DFT results

HSEsol+SOC predicts that the (010) surface of scandium bismuth sulfide (ScBi3S6) [P21/m, No. 11] (7.7 Å film) has a calculated min. direct gap of 1.541 eV.

r2SCAN predicts that Nb_V (9-fold site) in strontium vanadium oxide (SrV3O7) [Pmmn, No. 59] (1 in 12) has a M_tot per cell of 12 μ_B and a maximum local spin moment of 0.803 μ_B.

HSE06@PBE gives M'-type lutetium tantalate a calculated bandgap energy of 6.0 eV.

PBEsol predicts that V_Ge^{×} in Ga2GeBi [I-42d, No. 122] (32-atom cell, from the pure elements) has a formation enthalpy of 1.5 eV.

HSE12s predicts that Ta_Hf in HfCoAl2 intermetallic [P4/mmm, No. 123] (1 in 8) (remark: doubtful) has a M_tot per cell of 14.55 μ_B.

PBEsol gives CuAgCs2BrCl5 [Fmm2, No. 42] an optical reflectance for 589 nm light of 12.25 %, a n(589 nm) of 1.257, a 589 nm extinction coefficient of 0.797, a n(193 nm) of 2.183 and a 193 nm extinction coefficient of 0.447.

vdW-DF3-opt1 gives Hg2Zn3S4Se [I-4m2] (remark: doubtful: it includes the strain energy of another functional's geometry) a formation energy of -0.6 eV per atom.

BEEF-vdW predicts that Y substituting for Ba in BaTiO3 [P21/m] (1 in 6) has a M_tot per cell of 1.001 μ_B and a maximum local spin moment of 0.598 μ_B.

PET-OMAD-S (machine-learned potential) predicts that LaCdIn2Al4 [P4/mmm] has a formation energy of 0.0 eV per atom.

r2SCAN gives Cl substituting for B in SrPt2B [P3212] (1 in 9) a substitution energy E_sub of 0.5 eV.

r2SCAN predicts that Rh_Co in MgIrCoAl intermetallic [F-43m, No. 216] (1 in 8) has a substitution energy E_sub of -1.5 eV.

PBEsol predicts that the (11-20) surface of lanthanum ruthenium aluminum oxide (La2RuAlO6) [R-3, No. 148] (11.1 Å film) has an electron work function of 4.3 eV.

BEEF-vdW gives Pt2PdAu9 intermetallic [P4/mmm, No. 123] a DOS near E_F (about ±0.4 eV) of 0.414 states/eV per atom.

HSE06 predicts that Fe_Cu in wurtz-stannite HgCu2SiS4 (1 in 8) has a calculated largest gap near E_F of 0.631 eV, a calculated HOMO-LUMO gap of 0.620 eV, a M_tot per cell of 3 μ_B and a maximum local spin moment of 2.745 μ_B.

HSE06 predicts that a neutral Sc vacancy (5-fold site) in Sc2S [P4/nmm] (24-atom cell, S-rich) (remark: doubtful: it includes the strain energy of another functional's geometry) has a formation enthalpy of -0.5 eV.

r2SCAN gives the (101) surface of palladium cobalt germanide (PdCo2Ge2) [P4/mbm, No. 127] (8.8 Å film) (remark: doubtful) a net magnetization of 0.2 μB per atom.